Crystal; System; Method; Remark; Electron affinity [eV]
Sn3PbO4; sheet, ε_yy = +1.6%, other strain components zero, y in-plane and ⊥ shortest lattice vector; HSE06@PBE; doubtful; 2.5
ZnTeMoO6; sheet, on the lattice of CdTeMoO6; PBEsol; -; 4.8
ordered As2Se1.5S1.5; sheet; PBE0@PBE; doubtful; 3.0
Pb3SO6; sheet; PBEsol; -; 3.3
GaSe; sheet, uniaxially strained by +1% along a shortest lattice vector, transverse dimensions unchanged; PBE; -; 4.1
Bi3SbTe6; sheet, uniaxial ε = +2.4% along the shortest lattice translation; RPBE; -; 4.5
MoCl3; sheet, biaxial strain ε_∥ = +3.6%; rSCAN; -; 5.2
ordered SnS0.5Se1.5; sheet; PBEsol; -; 5.3
InGaSe2; sheet; MS2; doubtful; 4.3
InGaSSe; sheet, -1.5% biaxial strain in its plane; PBEsol; doubtful; 4.2
BiSb3Se4Te2; sheet, biaxial strain ε_∥ = -0.8%; HSE06@PBE; -; 4.5
HfSn3S8; sheet; PBEsol; -; 5.9